Calculated properties

Within vdW-DF2, HCOOH adsorbed on bare θ-TaN(0001), ending in Ta (coverage 1.12 per nm², reacted: split into CH2O (on Ta) and O (on Ta), 1 C-O bond opened) (remark: the same calculation in r2SCAN+rVV10 missed its lab check; the surface is metastable, as it has a lower form; other products may be lower) is found to have a reactive adsorption energy E_ads vs. gas-phase adsorbate (more negative = stronger binding) of -4.29 eV.